Calculated properties

amorphous InGaZnO₄ with a low mass density of 5.53 g cm⁻³, Zn atom (bonded to 4 O; 2.37 Å from the defect) at interstitial H (charge -1; as a hydroxyl; nearest metals Zn at 2.4 Å, Zn at 2.4 Å, Ga at 2.5 Å, In at 2.9 Å and Ga at 2.9 Å) by HSE06 on r2SCAN geometries (remark: such values missed their lab check; a learned potential made the glass; metals trap two of the electrons, and in HSE06 such forms are almost never as stable as charge +1; includes a lasting rearrangement of the glass) => quadrupole coupling C_Q of ⁶⁷Zn -15.5 MHz
amorphous Ga-Zn oxide (Ga:Zn = 1:5), Zn atom (bonded to 4 O; 2.50 Å from the defect) at interstitial H (charge -1; as a hydroxyl; nearest metals Ga at 2.4 Å, Zn at 2.5 Å, Zn at 2.5 Å, Zn at 2.6 Å and Zn at 3.0 Å) by DFT (r2SCAN) (remark: such values missed their lab check; a learned potential made the glass; it may ionize in a larger cell; metals trap two of the electrons, and in HSE06 such forms are almost never as stable as charge +1; includes a lasting rearrangement of the glass) => quadrupole coupling C_Q of ⁶⁷Zn -15.2 MHz, field-gradient asymmetry η 0.55
amorphous phase of In-Ga-Zn-O with 1:3:2 cation stoichiometry, Zn atom (neighbours O at 1.90, 1.94, 2.02, 2.30 and 2.39 Å; nearest metal In at 2.80 Å; 2.41 Å from the defect) at an O vacancy (charge +2; the missing O was bonded to 1 In, 1 Ga and 1 Zn; nearest metals In at 2.4 Å, Zn at 2.4 Å, Ga at 3.2 Å, Ga at 3.3 Å and In at 3.4 Å) by HSE06 on r2SCAN geometries (remark: such values missed their lab check; a learned potential made the glass; includes a lasting rearrangement of the glass) => quadrupole coupling C_Q of ⁶⁷Zn 43.3 MHz, field-gradient asymmetry η 0.71
amorphous In-Ga-Zn oxide (In:Ga:Zn = 1:3:6), Zn atom (bonded to 5 O; 2.66 Å from the defect) at interstitial H (charge +1; as a hydroxyl; nearest metals Zn at 2.5 Å, Zn at 2.7 Å, In at 2.7 Å, Zn at 2.7 Å and Ga at 2.8 Å) by HSE06 on r2SCAN geometries (remark: such values missed their lab check; a learned potential made the glass; includes a lasting rearrangement of the glass) => quadrupole coupling C_Q of ⁶⁷Zn -26.9 MHz
amorphous phase of In-Ga-Zn-O with 1:1:4 cation stoichiometry, Zn atom (bonded to 4 O at 1.95 to 1.99 Å) (the higher in coupling of 2 such), defect-free, quenched sample 1 by LAK on r2SCAN geometries (remark: such values missed their lab check; a learned potential made the glass) => quadrupole coupling C_Q of ⁶⁷Zn 2.9 MHz
amorphous phase of In-Ga-Zn-O with 2:1:3 cation stoichiometry, Zn atom (bonded to 4 O; 3.19 Å from the defect) at interstitial H (charge +1; as a hydroxyl; nearest metals Zn at 2.3 Å, In at 2.3 Å, Zn at 2.4 Å, Ga at 2.7 Å and Zn at 3.0 Å) by DFT (r2SCAN) (remark: such values missed their lab check; a learned potential made the glass) => quadrupole coupling C_Q of ⁶⁷Zn 32.1 MHz, field-gradient asymmetry η 0.53
amorphous In-Zn-O with In:Zn = 1:5, Zn atom (bonded to 4 O at 1.90 to 2.11 Å), defect-free, quenched sample 1 by HSE06 on r2SCAN geometries (remark: such values missed their lab check; a learned potential made the glass) => quadrupole coupling C_Q of ⁶⁷Zn -26.3 MHz
amorphous In-Zn-O with In:Zn = 1:3, Zn atom (bonded to 4 O and 1 H; to 5 O without the defect; 1.72 Å from the defect) at an O vacancy holding two H (charge 0; as two H on metals; the missing O was bonded to 2 In and 2 Zn; nearest metals Zn at 1.9 Å, Zn at 2.3 Å, In at 2.4 Å, In at 2.6 Å and Zn at 2.7 Å) by HSE06 on r2SCAN geometries (remark: such values missed their lab check; a learned potential made the glass; includes a lasting rearrangement of the glass) => quadrupole coupling C_Q of ⁶⁷Zn 13.8 MHz